First-principles data

| Formula | Space group | Case | Method | Remark | Result |
|---|---|---|---|---|---|
| substitutional ruthenium impurity on a host site 2.3 Å below the stepped (321) face of molybdenum | - | - | rev-vdW-DF2 | this method missed its lab check on pure metals | E_sub (Ru replacing Mo, solid Ru and Mo as references) 0.78 eV; energy of the impurity at this site relative to the same kind of site 4.0 Å deep (negative means more stable here) 0.25 eV |
| dissociative attachment process e + SnCl₃Br → Br⁻ + SnCl₃ in the gas phase | - | - | CCSD(T)//ωB97X-D3(BJ) | not checked against measurements | 0 K thermochemical threshold energy -0.21 eV |
| clean Cu(111) surface | - | reaction PhPO3H2 → C6H6O3P* + H* (by C-H scission; PhPO3H2 = phenylphosphonic acid), 0.88 nm² of surface per supercell | RPBE//r2SCAN+rVV10 | r2SCAN+rVV10 missed its lab check on barriers | activation barrier relative to the adsorbed state 2.14 eV; ΔE_TS (vs. separated reactants) 2.61 eV |
| GaN(10-10), with one F on each top Ga and one H on each top N | - | band of the bend of NH bonded to three Ga (12 modes per cell), computational cell 1.0 nm² in area | PBEsol | not checked against measurements; rough, from few k-points | integrated IR absorption intensity per cell, summed over both in-plane polarisations 1600 km/mol |
| α-quartz silicon dioxide | P3₂21 | oxygen interstitial complexed with phosphorus at the silicon position, charge 0, spin 1/2, about C2 symmetry, nucleus: Si with 4 O at 1.61 to 1.62 Å, 3.2 Å from the atom with the most spin, mean of 2 alike | PBEsol on HSE06 geometries | the isotropic part lacks core polarization | A_iso(²⁹Si) 4.96 MHz; anisotropic ²⁹Si hyperfine constant b (A∥ = a + 2b) -0.54 MHz |
| Ru(CH₂CHCHCH) on O-precovered Ru(0001) (11.8 O/nm²) | - | slab area 1.02 × 10⁻¹⁴ cm² per cell | optB88-vdW//rev-vdW-DF2 | the same calculation in rev-vdW-DF2 missed its lab check on clean surfaces | formation energy relative to Ru(s), CH₄(g) and H₂(g) 5.41 eV |
| silicon | - | single vacancy complexed with substitutional germanium, spin-polarized, total moment 1 μB at charge state -1 and 0 μB at charge state -2, not the lowest-energy structure but a metastable one at charge state -1 | r2SCAN | one charge would lose its carrier to a band; such energies were too low in their lab check | vertical optical ionization energy, electron to the conduction band, initial charge state -2 0.18 eV; vertical transition energy for radiative hole capture, initial charge state -2 0.59 eV |
| SiH₂CH₃* → CH₃* + SiH₂* on Si-terminated Mo₃Si(110) | - | - | RPBE//rev-vdW-DF2 | - | E_a from the adsorbed reactant 1.08 eV |